With r2SCAN+rVV10 with HSE06 band edges, we obtain for Ni (100)/PrSF (001) (remark: this method failed a lab check: a barrier's change between two metals on one substrate; 4f levels left out) a Φ_Bn of -0.04 eV and a Φ_Bp of 2.11 eV. Calculations on a SiGe3 channel with an amorphous Si0.6Pr0.4O1.8 dielectric with r2SCAN with hybrid band edges (remark: a learned potential made the glass; this method failed its lab check; 4f levels left out) yield a CBO (Si0.6Pr0.4O1.8 − SiGe3) of 3.258 eV and a VBO (SiGe3 − Si0.6Pr0.4O1.8) of 3.117 eV. Calculations on B occupying the Si site at the junction of C49 TiSi2(010) with Si(001) (1.69 x 10^14 cm^-2) with hybrid DFT (HSE06) (remark: another sort of site lies lower; the contact is strongly strained; an idealized interface; the same calculation in r2SCAN failed its lab check) yield a substitutional impurity energy in the bulk of the silicon, referenced to the principal interfacial site of 0.66 eV, an energy change on moving the impurity from the main interface site to a substitutional site in the third atomic layer of Si of 0.05 eV, an E(Si site, 2nd atomic layer of Si) − E(main interface site) of 0.00 eV, an E_rel of the interface interstitial vs. the main interface site of -0.98 eV and an impurity energy on the silicon sublattice deep inside C49-TiSi2, measured from the main interface site of -0.52 eV. Calculations on TbTe (100)/hexagonal CdSe (10-10) with r2SCAN+rVV10 (remark: this method failed a lab check: work of separation) yield a work of separation per unit area of 0.58 J/m². With r2SCAN+rVV10 with HSE06 band edges, we obtain for Fm-3m KF(100) on R-3m KErS2(10-14) (remark: 4f levels left out) a VBO (KF − KErS2) of -4.46 eV and a CBO (KF − KErS2) of 0.74 eV. With r2SCAN+rVV10 with HSE06 band edges, we obtain for TiSi2 (010) [Cmcm]/t-HfO2 (001) (remark: this method failed a lab check: a barrier's change between two metals on one substrate) a Φ_Bn of 1.10 eV and a Φ_Bp of 5.20 eV. Calculations on the Cr3Si/Si (110) interface with DFT (r2SCAN) yield an interfacial energy of 1.76 J/m². With DFT (r2SCAN), we obtain for the Y2In/In2AsP (001) interface an interfacial energy of -1.82 J/m². With r2SCAN+rVV10, we obtain for AgMg(110) on Hf-ended HfB2(0001) (aluminium diboride structure) an interface separation energy of 3.04 J/m², a work of adhesion (capped at twice the metal surface energy) of 2.18 J/m², an angle of contact of 0 degrees and an interfacial spacing d of 2.56 Å. Calculations on the KTaO3–Ba0.5Pb0.5Hf0.75Ti0.25O3 heterointerface, strained to Ba0.5Pb0.5Hf0.75Ti0.25O3 (001) with a dielectric-dependent hybrid with spin–orbit coupling (remark: this method failed a lab check: barrier for electrons) yield a CBO (Ba0.5Pb0.5Hf0.75Ti0.25O3 − KTaO3) of 0.556 eV. With r2SCAN+rVV10, we obtain for P4132 Mo3Al2C(110) on Fd-3m Gd2Ti2O7(110) a d_min (film–substrate) of 1.80 Å and an interface dipole of 1.27 eV. With DFT (r2SCAN), we obtain for a largely disordered Ca3Ru/amorphous ZrO2 stack, with 4.5 O/nm² at the interface (remark: a learned potential made the glass) a work function of the separated electrode of 2.970 eV. With DFT (r2SCAN), we obtain for Lu on Ge(001) an interfacial energy of -3.52 J/m². With HSE06 with spin–orbit coupling, we obtain for the AlxGa1−xN (x = 0.5)–AlxGa1−xN (x = 0.25) heterointerface, strained to GaN (0001) a CBO (Al0.25Ga0.75N − Al0.5Ga0.5N) of -0.339 eV, a computed bandgap of Al0.5Ga0.5N of 4.121 eV and a computed bandgap of Al0.25Ga0.75N of 3.683 eV. With r2SCAN+rVV10 with HSE06 band edges, we obtain for TiSb2 (101)/TbN (100) (remark: this method failed a lab check: a barrier's change between two metals on one substrate; 4f levels left out) a Φ_Bn of -0.40 eV and a Φ_Bp of 1.13 eV. With r2SCAN+rVV10, we obtain for As2Te3 (001)/Li2CeP2 (0001) a work of separation per unit area of 0.48 J/m², a d_min (film–substrate) of 2.56 Å and an interface dipole of 1.17 eV. With DFT (r2SCAN), we obtain for MoIr on Cd2SeTe(110) an interfacial energy of 1.50 J/m². Calculations on the In0.75Al0.125Ga0.125P–In0.125Ga0.875As0.75P0.25 heterointerface, strained to GaAs (001) with HSE06 with spin–orbit coupling yield a CBO (In0.125Ga0.875As0.75P0.25 − In0.75Al0.125Ga0.125P) of -0.062 eV, a VBO (In0.75Al0.125Ga0.125P − In0.125Ga0.875As0.75P0.25) of -0.356 eV, a computed bandgap of In0.75Al0.125Ga0.125P of 1.795 eV and a computed bandgap of In0.125Ga0.875As0.75P0.25 of 1.377 eV. With DFT (r2SCAN), we obtain for ScGa on Ga2AsSb(001) an interfacial energy of 0.41 J/m². Calculations on the K/AlGaAs2 (001) interface with r2SCAN with HSE06 band edges (remark: this method failed a lab check: a barrier's change between two contacts on one III–V crystal; this method failed a lab check: a barrier's change between two nitrides or other such compounds on Si or Ge) yield a Φ_Bn of 1.30 eV and a Φ_Bp of 0.43 eV. Calculations on F-43m CdS(110) on P-3m1 SrMg2As2(10-11) with r2SCAN+rVV10 with HSE06 band edges yield a VBO (CdS − SrMg2As2) of -1.09 eV and a CBO (CdS − SrMg2As2) of -0.84 eV. With DFT (r2SCAN), we obtain for the MoSi2/ZnSe (110) interface an interfacial energy of 2.03 J/m². With r2SCAN+rVV10 with HSE06 band edges, we obtain for the W (110)/YPO4 (100) (zircon structure) interface a Φ_Bn of 3.43 eV. Calculations on a 4H-SiC channel with an amorphous Ge0.9Dy0.1O1.95 dielectric with dielectric-dependent PBE0 (remark: a learned potential made the glass; 4f levels left out) yield a computed energy gap of the insulator of 6.223 eV.